DFT results

When Ga at the Si position (next to 3 Ge and 1 Si) in monoclinic Ge3Si (space group C2) (substituted fraction x = 1/6) is calculated with optB88-vdW (remark: doubtful: it includes the strain energy of another functional's geometry), the substitutional energy is 0.24 eV.
We ran DFT-r2SCAN on Gd substituting for Ba in CsLi2BaBr5 (space group P4/mmm) (1 in 4) and found that its substitutional energy is 2.72 eV.
We ran DFT-r2SCAN on N at the O position in trigonal potassium sulphite (space group P-3m1) (substituted fraction x = 1/18) (remark: doubtful: it includes the strain energy of another functional's geometry) and found that its substitutional energy is 4.39 eV.
We ran DFT-PBEsol on Nb at the Sn position in tetragonal SnZrSe4 (space group I-4) (substituted fraction x = 1/5) and found that its substitutional energy is -0.36 eV.
We ran r2SCAN+rVV10 on Br substituting for Se (site 6 of 6) in HfZrPtSe6 (space group P3m1) (1 in 24) and found that its substitutional energy is 0.54 eV.
We ran DFT-PBEsol on Si at the Sn position in lanthanum stannate pyrochlore (substituted fraction x = 1/8) and found that its substitutional energy is -1.85 eV.
We ran r2SCAN+rVV10+SOC on Bi at the Sb position (next to 2 Nb and 8 Ti) in monoclinic CrNb2Ti8Sb5 (space group C2) (substituted fraction x = 1/10) (remark: doubtful: it includes the strain energy of another functional's geometry) and found that its substitutional energy is 1.14 eV.
When In at the Ge position (site 1 of 2) in tetragonal LaGe2TaO8 (space group I-4) (substituted fraction x = 1/4) is calculated with DFT-r2SCAN, the substitutional energy is 1.11 eV.
When Ga at the Ge position (site 1 of 6) in monoclinic Ge11Si (space group C2) (substituted fraction x = 1/44) is calculated with DFT-r2SCAN (remark: doubtful), the substitutional energy is -0.08 eV.
We ran DFT-PBEsol on Pb at the Bi position in tetragonal BiLa2SbTe2 (space group P-4m2) (substituted fraction x = 1/4) and found that its substitutional energy is 0.53 eV.
When La at the Sc position (7-fold site) in rhombohedral Ir3Sc4 (space group R-3m) (substituted fraction x = 1/16) is calculated with DFT-HSE06, the substitutional energy is 1.30 eV.
When Sn substituting for Ga (site 1 of 2) in In3Ga2Al3As8 (space group Cm) (1 in 6) is calculated with MACE-MPA-0+D3(BJ) (machine-learned potential), the substitutional energy is 0.72 eV.